Calculations on a shorted FeCAP made of (111)-oriented Pca21 ZrO2 and Ru(0001) electrodes (6 cation planes thick, hcp Ru strained to fit the film, abrupt single-domain model, polarization counted from cubic fluorite, polarized from bottom to top, with one O vacancy just under cation plane 6 from the bottom (by its place in the cubic fluorite), on a site that is fourfold in the bulk, one per 46 Å², neutral cell, planes counted from the interface that the polarization points away from) with r2SCAN+rVV10 (remark: not checked against measurements) yield a defect-induced band shift relative to the Fermi level in cation plane 1 of -0.07 eV, a defect-induced band shift relative to the Fermi level in cation plane 2 of -0.20 eV, a defect-induced band shift relative to the Fermi level in cation plane 3 of -0.33 eV, a defect-induced band shift relative to the Fermi level in cation plane 4 of -0.45 eV, a defect-induced band shift relative to the Fermi level in cation plane 5 of -0.54 eV and a defect-induced band shift relative to the Fermi level in cation plane 6 of -0.16 eV.